Simulation summary

## conversion of surface-bound MoBr$_4$ and BH$_2$ into surface-bound MoBr$_3$ and BH$_2$Br on Mo(110)
optB88-vdW//rev-vdW-DF2 results
remark: the same calculation in rev-vdW-DF2 missed its lab check; only an estimate, as no saddle converged; a reactant or product has no intact minimum; further bonds break past the saddle
activation barrier from the separately adsorbed reactants: 0.72 eV

## hydrogen-transfer step HCOOH* + Me-amd* → HCOO* + HMe-amd* over Ru(10-11), HMe-amd: N,N'-dimethylacetamidine, Me-amd: N,N'-dimethylacetamidinate
r2SCAN+rVV10//rev-vdW-DF2 results
remark: the same calculation in rev-vdW-DF2 missed its lab check
activation barrier from the separately adsorbed reactants: 0.62 eV